Calculated properties

Formula  Symmetry  System  observed  Method  Remark  Result
PtTe2  -  sheet, +2.25% uniaxial strain along a shortest lattice vector  -  PBEsol  -  hole conductivity effective mass (directional harmonic mean) 0.457 m₀; strain energy per atom 4.421 meV per atom; σ$_{2D}$ (uniaxial, tensile positive) 1.400 N/m
orthorhombic CrVO4  Cmcm  +2.4% biaxial strain in the (010) plane, other dimensions held  unstrained CrVO4 (Cmcm): ordered moment 2.1 μB (for Cr, 4.2 K)  PBEsol  not the ground state  hole conductivity effective mass (directional harmonic mean) 1.837 m₀; largest on-site spin moment 2.697 Bohr magnetons; strain energy per atom 10.52 meV per atom; average in-plane stress (tensile positive) 6.387 GPa
Al5P4As  I-4  -  -  PBE  -  hole conductivity effective mass (directional harmonic mean) 0.328 m₀
CuBiS2  Pnma  +3.6% biaxial strain in the (001) plane, other dimensions held  -  PBE  -  hole conductivity effective mass (directional harmonic mean) 3.308 m₀; strain energy per atom 15.29 meV per atom
Ba$_{2}$ScTaO$_{6}$  No. 25  +1.5% uniaxial strain along [100]  -  PBE  doubtful  hole conductivity effective mass (directional harmonic mean) 1.734 m₀
ordered Hf$_{0.75}$Zr$_{0.25}$O$_{2}$  No. 111  -  -  LDA  doubtful  hole conductivity effective mass (directional harmonic mean) 1.239 m₀
InGa$_{4}$AlP$_{6}$  No. 146  -  -  RPBE  -  hole conductivity effective mass (directional harmonic mean) 0.296 m₀
Pb$_{2}$SnTi$_{3}$O$_{9}$  No. 123  -  -  PBE  -  hole conductivity effective mass (directional harmonic mean) 0.452 m₀
marcasite-type OsSb$_{2}$  -  +1% uniaxial strain along [100]  -  GLLB-SC  -  hole conductivity effective mass (directional harmonic mean) 0.383 m₀
SiGe  Imm2  -  -  r2SCAN  -  hole conductivity effective mass (directional harmonic mean) 0.161 m₀
ScAlSi$_{2}$O$_{7}$  No. 5  -  -  PBE  -  hole conductivity effective mass (directional harmonic mean) 2.541 m₀
NiO  No. 166  +3% biaxial strain in the (11-20) plane  unstrained NiO (rocksalt, Fm-3m): hole mass 6 m_e  PBEsol  doubtful  hole conductivity effective mass (directional harmonic mean) 3.987 m₀
WSeTe  P-6m2  +3% biaxial strain in the (0001) plane  -  GLLB-SC  doubtful  hole conductivity effective mass (directional harmonic mean) 0.543 m₀
ordered Cd$_{0.25}$Zn$_{0.75}$O  No. 6  -3% biaxial strain in the (001) plane  -  r2SCAN  -  hole conductivity effective mass (directional harmonic mean) 0.420 m₀
ordered Sc$_{0.75}$Ga$_{0.25}$N  No. 166  on the lattice of Sc3InN4  -  LDA (VWN)  -  hole conductivity effective mass (directional harmonic mean) 0.610 m₀
B$_{2}$PN  No. 115  -  -  PBE  -  hole conductivity effective mass (directional harmonic mean) 0.279 m₀; G$_{Hill}$ 209.5 GPa; VRH Young's modulus 477.3 GPa; elastic constant C$_{11}$ 496.2 GPa; elastic constant C$_{12}$ 36.47 GPa
W$_{2}$MoS$_{5}$Se  No. 8  +2% uniaxial strain along [010], other dimensions held  -  PBE  -  hole conductivity effective mass (directional harmonic mean) 0.643 m₀
beta-GaAlO3  C2/m  +3% uniaxial strain along [010], other dimensions held  -  PBE  doubtful  hole conductivity effective mass (directional harmonic mean) 5.573 m₀
HfSi3C4  P3m1  -  -  mBJ  -  hole conductivity effective mass (directional harmonic mean) 0.510 m₀
ordered Hf$_{0.5}$Zr$_{0.5}$I$_{2}$Cl$_{2}$  No. 3  -  -  GLLB-SC  doubtful  hole conductivity effective mass (directional harmonic mean) 1.169 m₀
rutile-type VF$_{2}$  -  +0.5% biaxial strain in the (001) plane  -  PBE+U  -  hole conductivity effective mass (directional harmonic mean) 3.079 m₀; largest on-site spin moment 2.792 Bohr magnetons; strain energy per atom 0.284 meV per atom; average in-plane stress (tensile positive) 0.701 GPa
ordered TiSi$_{0.5}$Ge$_{0.5}$N$_{2}$O  No. 1  +1% biaxial strain in the (001) plane  -  PBEsol  doubtful  hole conductivity effective mass (directional harmonic mean) 1.725 m₀
HfGeSi$_{2}$O$_{8}$  No. 71  -  -  r²SCAN+rVV10  -  hole conductivity effective mass (directional harmonic mean) 1.506 m₀
Hf$_{2}$ZrS$_{6}$  -  two-dimensional structure, +1% biaxial strain in its plane  -  rev-vdW-DF2  -  hole conductivity effective mass (directional harmonic mean) 0.260 m₀